Calculated properties

Formula & Symmetry & System & Theory & Remark & Result \\
\hline
MoAg & P2$_1$/m, No. 11 & - & LDA & doubtful: it includes the strain energy of another functional's geometry & energy of formation 0.39 eV/atom \\
Be$_3$Sb$_2$ & P$\bar{3}$m1, No. 164 & - & HSE06 & - & theoretical band gap 0.00 eV \\
Hf6NiAl2 & P-62m & - & PBEsol & - & density of states within about 0.2 eV of the Fermi level 0.989 states/eV per atom \\
ScGaAl2N4 & Cmmm & -1.5% uniaxial strain along [100] & r2SCAN & without LO-TO splitting & top optical phonon 769 cm-1 \\
Sc$_2$PdAu$_3$ & P4mm, No. 99 & - & OFR2 & - & volume 17.6 Å³/atom \\
ZrMo2C & P63/mmc & - & SCAN+rVV10 & doubtful: it includes the strain energy of another functional's geometry & energy of formation -0.02 eV/atom \\
RbNaPtC$_2$ & P3m1, No. 156 & - & PBEsol & - & energy of formation 0.05 eV/atom \\
WP & P$\bar{6}$m2, No. 187 & - & LDA & - & density of states within about 0.2 eV of the Fermi level 0.396 states/eV per atom; mean Fermi velocity 6.634 10⁵ m/s \\